crystal, system, method, remark, result
non-crystalline In–Ga–Zn oxide with [In]:[Ga]:[Zn] = 5:1:6, "In atom (bonded to 6 O; 3.06 Å from the defect) at interstitial H (charge +1; as a hydroxyl; nearest metals Zn at 2.5 Å, Zn at 2.5 Å, Zn at 2.5 Å, Zn at 2.6 Å and Zn at 2.8 Å)", LAK on r²SCAN geometries, "such values missed their lab check, which had only other elements; a learned potential made the glass; includes a lasting rearrangement of the glass; the sign means little, as η is near 1", C_Q (e²qQ/h) of ¹¹⁵In 217 MHz
non-crystalline In–Ga–Zn oxide with [In]:[Ga]:[Zn] = 2:1:3, "In atom (bonded to 6 O at 2.15 to 2.30 Å), pristine, quenched model 4", HSE06 on r²SCAN geometries, "such values missed their lab check, which had only other elements; a learned potential made the glass", C_Q (e²qQ/h) of ¹¹⁵In 169 MHz
non-crystalline In–Ga–Zn oxide with [In]:[Ga]:[Zn] = 2:3:1, "In atom (bonded to 6 O at 2.05 to 2.44 Å), pristine, quenched model 3", HSE06 on r²SCAN geometries, "such values missed their lab check, which had only other elements; a learned potential made the glass", C_Q (e²qQ/h) of ¹¹⁵In 326 MHz
non-crystalline In–Ga–Zn oxide with [In]:[Ga]:[Zn] = 2:1:1, "In atom (bonded to 5 O and 1 H; to 6 O without the defect; 1.91 Å from the defect) at interstitial H (charge -1; as H on metal; nearest metals In at 1.8 Å, In at 1.9 Å, Zn at 2.7 Å, Zn at 3.0 Å and In at 3.2 Å)", DFT (r2SCAN), "such values missed their lab check, which had only other elements; a learned potential made the glass; usually not the lowest form at this charge", C_Q (e²qQ/h) of ¹¹⁵In -144 MHz; η (EFG) 0.81
non-crystalline In–Ga–Zn oxide with [In]:[Ga]:[Zn] = 1:4:1, "In atom (bonded to 5 O and 1 H; to 6 O without the defect; 2.00 Å from the defect) at an O vacancy holding one H (charge -1; as H on metal; the missing O was bonded to 1 In, 1 Ga and 2 Zn; nearest metals Zn at 1.9 Å, Zn at 2.0 Å, Ga at 2.2 Å, In at 2.2 Å and Ga at 3.4 Å)", LAK on r²SCAN geometries, "such values missed their lab check, which had only other elements; a learned potential made the glass; metals trap two of the electrons, and in HSE06 such forms are almost never as stable as charge +1; includes a lasting rearrangement of the glass", C_Q (e²qQ/h) of ¹¹⁵In 244 MHz
In-Zn-O in the amorphous phase (In:Zn at. ratio 1:1), "In atom (bonded to 6 O at 2.08 to 2.47 Å), pristine, quenched model 5", HSE06 on r²SCAN geometries, "such values missed their lab check, which had only other elements; a learned potential made the glass", C_Q (e²qQ/h) of ¹¹⁵In 244 MHz
amorphous In-Ga oxide (In:Ga = 2:1), "In atom (bonded to 5 O; 2.95 Å from the defect) at an O vacancy (charge 0; the missing O was bonded to 1 In and 2 Ga; nearest metals Ga at 1.7 Å, Ga at 2.0 Å, In at 2.4 Å, In at 2.9 Å and Ga at 3.7 Å)", LAK on r²SCAN geometries, "such values missed their lab check, which had only other elements; a learned potential made the glass; it may ionize in a larger cell; the sign means little, as η is near 1", C_Q (e²qQ/h) of ¹¹⁵In 236 MHz
amorphous In-Zn oxide (In:Zn = 1:2), "In atom (bonded to 5 O at 2.09 to 2.21 Å), defect-free, quenched sample 3", HSE06 on r²SCAN geometries, "such values missed their lab check, which had only other elements; a learned potential made the glass", C_Q (e²qQ/h) of ¹¹⁵In 225 MHz
amorphous In-Ga-Zn oxide (In:Ga:Zn = 4:1:1), "In atom (bonded to 6 O at 2.15 to 2.24 Å), defect-free, quenched sample 6", HSE06 on r²SCAN geometries, "such values missed their lab check, which had only other elements; a learned potential made the glass", C_Q (e²qQ/h) of ¹¹⁵In 78 MHz
In-Ga-O in the amorphous phase (In:Ga at. ratio 3:1), "In atom (neighbours O at 2.09, 2.09, 2.18, 2.26, 2.28 and 2.32 Å; nearest metal Ga at 3.03 Å; 2.67 Å from the defect) at an O vacancy (charge +2; the missing O was bonded to 2 In and 2 Ga; nearest metals Ga at 2.0 Å, Ga at 2.1 Å, In at 2.6 Å, In at 2.7 Å and In at 3.6 Å)", DFT (r2SCAN), "such values missed their lab check, which had only other elements; a learned potential made the glass", C_Q (e²qQ/h) of ¹¹⁵In -248 MHz; η (EFG) 0.56
a-InGaZnO4, "In atom (bonded to 5 O; to 6 O without the defect; 2.66 Å from the defect) at an O vacancy (charge +2; the missing O was bonded to 2 In and 2 Ga; nearest metals In at 2.2 Å, Ga at 2.3 Å, Ga at 2.4 Å, In at 2.7 Å and Ga at 3.3 Å)", LAK on r²SCAN geometries, "such values missed their lab check, which had only other elements; a learned potential made the glass", C_Q (e²qQ/h) of ¹¹⁵In -313 MHz
amorphous In-Zn oxide (In:Zn = 2:1), "In atom (with a share of the trapped electrons; neighbours O at 2.09, 2.15, 2.21 and 2.34 Å; nearest metal Zn at 2.93 Å; 2.01 Å from the defect) at an O vacancy (charge 0; the missing O was bonded to 4 In; nearest metals In at 2.0 Å, In at 2.0 Å, In at 2.5 Å, In at 2.6 Å and In at 3.3 Å)", HSE06 on r²SCAN geometries, "such values missed their lab check, which had only other elements; a learned potential made the glass; it may ionize in a larger cell; includes a lasting rearrangement of the glass", C_Q (e²qQ/h) of ¹¹⁵In 118 MHz; η (EFG) 0.69
In-Zn-O in the amorphous phase (In:Zn at. ratio 5:1), "In atom (bonded to 6 O; 3.98 Å from the defect) at an O vacancy (charge +2; the missing O was bonded to 3 In; nearest metals In at 2.3 Å, In at 2.5 Å, In at 3.2 Å, In at 3.6 Å and In at 3.7 Å)", HSE06 on r²SCAN geometries, "such values missed their lab check, which had only other elements; a learned potential made the glass; includes a lasting rearrangement of the glass; the sign means little, as η is near 1", C_Q (e²qQ/h) of ¹¹⁵In 68 MHz
amorphous In-Ga oxide (In:Ga = 1:2), "In atom (bonded to 5 O; 2.97 Å from the defect) at an O vacancy holding two H (charge +2; as one H on metal and a hydroxyl; the missing O was bonded to 2 In and 1 Ga; nearest metals Ga at 1.9 Å, In at 2.3 Å, In at 2.4 Å, In at 3.4 Å and Ga at 3.5 Å)", DFT (r2SCAN), "such values missed their lab check, which had only other elements; a learned potential made the glass; includes a lasting rearrangement of the glass", C_Q (e²qQ/h) of ¹¹⁵In 290 MHz; η (EFG) 0.41
non-crystalline In–Ga–Zn oxide with [In]:[Ga]:[Zn] = 3:1:1, "In atom (bonded to 6 O; 3.24 Å from the defect) at interstitial H (charge +1; as a hydroxyl; nearest metals Ga at 2.4 Å, Zn at 2.4 Å, Zn at 2.7 Å, In at 3.0 Å and In at 3.2 Å)", DFT (r2SCAN), "such values missed their lab check, which had only other elements; a learned potential made the glass", C_Q (e²qQ/h) of ¹¹⁵In 230 MHz; η (EFG) 0.46
amorphous In-Ga-Zn oxide (In:Ga:Zn = 10:1:1), "In atom (bonded to 4 O; to 5 O without the defect; 3.34 Å from the defect) at an O vacancy (charge +2; the missing O was bonded to 2 In and 1 Zn; nearest metals In at 2.4 Å, Zn at 2.5 Å, In at 2.6 Å, In at 3.3 Å and In at 3.6 Å)", HSE06 on r²SCAN geometries, "such values missed their lab check, which had only other elements; a learned potential made the glass; the structure isn't a minimum in HSE06; includes a lasting rearrangement of the glass", C_Q (e²qQ/h) of ¹¹⁵In 212 MHz
non-crystalline In–Ga–Zn oxide with [In]:[Ga]:[Zn] = 4:2:3, "In atom (bonded to 6 O; 3.86 Å from the defect) at an O vacancy holding one H (charge -1; as H on metal; the missing O was bonded to 1 In, 1 Ga and 1 Zn; nearest metals Ga at 1.8 Å, Zn at 2.5 Å, In at 2.6 Å, Zn at 3.0 Å and In at 3.5 Å)", DFT (r2SCAN), "such values missed their lab check, which had only other elements; a learned potential made the glass; it may ionize in a larger cell; metals trap two of the electrons, and in HSE06 such forms are almost never as stable as charge +1", C_Q (e²qQ/h) of ¹¹⁵In 124 MHz; η (EFG) 0.61
amorphous In-Ga oxide (In:Ga = 1:5), "In atom (neighbours O at 2.15, 2.18, 2.18 and 2.25 Å; H at 1.68 Å; nearest metal Ga at 2.84 Å; 1.68 Å from the defect) at an O vacancy holding one H (charge -1; as H on metal; the missing O was bonded to 1 In and 2 Ga; nearest metals Ga at 1.4 Å, Ga at 1.6 Å, In at 2.4 Å, Ga at 2.8 Å and Ga at 3.4 Å)", HSE06 on r²SCAN geometries, "such values missed their lab check, which had only other elements; a learned potential made the glass; metals trap two of the electrons, and in HSE06 such forms are almost never as stable as charge +1", C_Q (e²qQ/h) of ¹¹⁵In -432 MHz; η (EFG) 0.30
amorphous In-Ga-Zn oxide (In:Ga:Zn = 1:2:1), "In atom (bonded to 6 O at 2.09 to 2.52 Å), defect-free, quenched sample 8", DFT (r2SCAN), "such values missed their lab check, which had only other elements; a learned potential made the glass", C_Q (e²qQ/h) of ¹¹⁵In 203 MHz; η (EFG) 0.50
In-Zn-O in the amorphous phase (In:Zn at. ratio 1:3), "In atom (bonded to 6 O at 2.08 to 2.34 Å), pristine, quenched model 5", DFT (r2SCAN), "such values missed their lab check, which had only other elements; a learned potential made the glass", C_Q (e²qQ/h) of ¹¹⁵In -218 MHz; η (EFG) 0.51
non-crystalline In–Ga–Zn oxide with [In]:[Ga]:[Zn] = 1:1:4, "In atom (bonded to 6 O; 3.85 Å from the defect) at an O vacancy with one H 3.0 Å away (charge -1; as H on metal; the missing O was bonded to 1 In and 2 Zn; the metals nearest to the vacant site are In at 1.5 Å, Zn at 1.7 Å, Zn at 2.6 Å, Ga at 3.1 Å and Zn at 3.1 Å)", HSE06 on r²SCAN geometries, "such values missed their lab check, which had only other elements; a learned potential made the glass; metals trap two of the electrons, and in HSE06 such forms are almost never as stable as charge +1", C_Q (e²qQ/h) of ¹¹⁵In 250 MHz
amorphous In2O3, "In atom (bonded to 5 O; 3.44 Å from the defect) at interstitial H (charge +1; as a hydroxyl; nearest metals In at 2.4 Å, In at 2.6 Å, In at 2.7 Å, In at 2.9 Å and In at 3.0 Å)", LAK on r²SCAN geometries, "such values missed their lab check, which had only other elements; a learned potential made the glass", C_Q (e²qQ/h) of ¹¹⁵In 226 MHz
amorphous In-Ga-Zn oxide (In:Ga:Zn = 3:2:1), "In atom (bonded to 6 O; 3.85 Å from the defect) at an O vacancy (charge 0; the missing O was bonded to 1 Ga and 3 Zn; nearest metals Zn at 1.6 Å, Ga at 1.7 Å, Zn at 2.3 Å, Zn at 2.5 Å and In at 3.2 Å)", LAK on r²SCAN geometries, "such values missed their lab check, which had only other elements; a learned potential made the glass", C_Q (e²qQ/h) of ¹¹⁵In 179 MHz
non-crystalline In–Ga–Zn oxide with [In]:[Ga]:[Zn] = 5:1:3, "In atom (bonded to 6 O at 2.07 to 2.64 Å), pristine, quenched model 6", DFT (r2SCAN), "such values missed their lab check, which had only other elements; a learned potential made the glass", C_Q (e²qQ/h) of ¹¹⁵In 234 MHz; η (EFG) 0.68